Calculated properties

r²SCAN predicts that monoclinic intermetallic HfAgAu4 (C2/m) has an Im ε_inter at ħω = 3 eV of 15 and an Im ε_inter at ħω = 5 eV of 7.9.
r²SCAN gives tetragonal strontium nickel iridium boride (SrNiIrB2) (I-4m2) an Im ε_inter at ħω = 3 eV of 10 and an Im ε_inter at ħω = 5 eV of 5.4.
r²SCAN gives trigonal intermetallic Sc2Au3In (P-3m1) an Im ε_inter at ħω = 0.5 eV of 105, an Im ε_inter at ħω = 0.75 eV of 53, an Im ε_inter at ħω = 1 eV of 33, an Im ε_inter at ħω = 1.25 eV of 27, an Im ε_inter at ħω = 1.5 eV of 23 and an Im ε_inter at ħω = 2 eV of 12.
r²SCAN predicts that cubic intermetallic ScTiCoIr (F-43m) has an Im ε_inter at ħω = 0.5 eV of 41, an Im ε_inter at ħω = 0.75 eV of 26, an Im ε_inter at ħω = 1 eV of 22, an Im ε_inter at ħω = 1.25 eV of 21, an Im ε_inter at ħω = 1.5 eV of 18 and an Im ε_inter at ħω = 2 eV of 23.
r²SCAN gives tetragonal zirconium chromium boride (ZrCrB) (P4/nmm) an Im ε_inter at ħω = 0.5 eV of 25, an Im ε_inter at ħω = 0.75 eV of 32, an Im ε_inter at ħω = 1 eV of 44, an Im ε_inter at ħω = 1.25 eV of 39, an Im ε_inter at ħω = 1.5 eV of 33 and an Im ε_inter at ħω = 2 eV of 28.
r²SCAN predicts that B2 CaCd (Pm-3m) has an Im ε_inter at ħω = 3 eV of 5.5 and an Im ε_inter at ħω = 5 eV of 2.5.
r²SCAN gives WC-type molybdenum mononitride an Im ε_inter at ħω = 0.5 eV of 25, an Im ε_inter at ħω = 0.75 eV of 47, an Im ε_inter at ħω = 1 eV of 36, an Im ε_inter at ħω = 1.25 eV of 16, an Im ε_inter at ħω = 1.5 eV of 9.1 and an Im ε_inter at ħω = 2 eV of 4.5.
r²SCAN gives BaSrPd2In2 (P-3m1) an Im ε_inter at ħω = 0.5 eV of 63, an Im ε_inter at ħω = 0.75 eV of 33, an Im ε_inter at ħω = 1 eV of 23, an Im ε_inter at ħω = 1.25 eV of 21, an Im ε_inter at ħω = 1.5 eV of 14 and an Im ε_inter at ħω = 2 eV of 6.1.
r²SCAN gives tetragonal intermetallic BaMg2PtAg (I4mm) an Im ε_inter at ħω = 0.5 eV of 45, an Im ε_inter at ħω = 0.75 eV of 48, an Im ε_inter at ħω = 1 eV of 53, an Im ε_inter at ħω = 1.25 eV of 30, an Im ε_inter at ħω = 1.5 eV of 17 and an Im ε_inter at ħω = 2 eV of 8.8.
r²SCAN predicts that orthorhombic intermetallic SrCu2Al5 (Immm) has an Im ε_inter at ħω = 0.5 eV of 36, an Im ε_inter at ħω = 0.75 eV of 19, an Im ε_inter at ħω = 1 eV of 12, an Im ε_inter at ħω = 1.25 eV of 20, an Im ε_inter at ħω = 1.5 eV of 28 and an Im ε_inter at ħω = 2 eV of 33.
r²SCAN gives cubic intermetallic ScIrPdZn (F-43m) an Im ε_inter at ħω = 3 eV of 9.1 and an Im ε_inter at ħω = 5 eV of 12.
r²SCAN gives monoclinic calcium yttrium gold selenide (CaYAuSe3) (P21/m) an Im ε_inter at ħω = 0.5 eV of 1.2, an Im ε_inter at ħω = 0.75 eV of 0.66, an Im ε_inter at ħω = 1 eV of 0.65, an Im ε_inter at ħω = 1.25 eV of 2.3, an Im ε_inter at ħω = 1.5 eV of 2.5 and an Im ε_inter at ħω = 2 eV of 2.2.
r²SCAN gives monoclinic CN3O2Zr6 (C2/m) an Im ε_inter at ħω = 3 eV of 3.5 and an Im ε_inter at ħω = 5 eV of 2.7.
r²SCAN predicts that Zr6OS (R-3) has an Im ε_inter at ħω = 3 eV of 15 and an Im ε_inter at ħω = 5 eV of 7.4.
r²SCAN gives orthorhombic intermetallic CaAg6In6 (Immm) an Im ε_inter at ħω = 3 eV of 9.5 and an Im ε_inter at ħω = 5 eV of 3.2.
r²SCAN predicts that rhombohedral zirconium sulfide (Zr5S8) (R-3m) has an Im ε_inter at ħω = 0.5 eV of 11, an Im ε_inter at ħω = 0.75 eV of 6.0, an Im ε_inter at ħω = 1 eV of 17, an Im ε_inter at ħω = 1.25 eV of 12, an Im ε_inter at ħω = 1.5 eV of 7.7 and an Im ε_inter at ħω = 2 eV of 2.3.